Simulation summary

| crystal | symmetry | functional | result |
|---|---|---|---|
| Mg8Ag2Au | C2/m | r2SCAN | unscreened plasma energy of free electrons 6.31 eV; least unscreened plasma energy over polarisations 5.52 eV; lowest plasmon 9.81 eV; plasmonic quality −ε1/ε2 at 633 nm 1.2; sunlight absorbed by an opaque piece 20 %; daylight through a 10 nm film 22 % |
| trigonal AgRh₂Ba₆ | #162 | r2SCAN | calculated band gap 0.00 eV |
| tetragonal AgNiLaP₂ | #129 | r2SCAN | interband ε2 (0.5 eV) 38; interband ε2 (0.75 eV) 23; interband ε2 (1 eV) 18; interband ε2 (1.25 eV) 18; interband ε2 (1.5 eV) 15; interband ε2 (2 eV) 13 |
| monoclinic RuYSr₂O₆ | #14 | r2SCAN | mean spins with what they induce (Ru) 2.92 μB |
| La2Ir3CuGe4 | P-4m2 | r2SCAN | absorption of a small sphere in water (400 to 700 nm) 21 μm²/μm³; absorption of a small sphere in water (700 to 1350 nm) 5.7 μm²/μm³ |
| trigonal Cd₂SrRb₃F₉ | #164 | r2SCAN | nearest neighbours (Cd–F) 2.20 Å; nearest neighbours (Sr–F) 2.35 Å; nearest neighbours (Rb–F) 3.06 Å |
| orthorhombic PtCaP | #26 | r2SCAN | resistivity times mean free path along worst axis 660 ×10⁻¹⁶ Ω m² |
| Hg3Br5F | P-1 | r2SCAN+rVV10 | field gradient Vzz (F) 13.5 ×10²¹ V/m²; field gradient's asymmetry (F) 0.38 |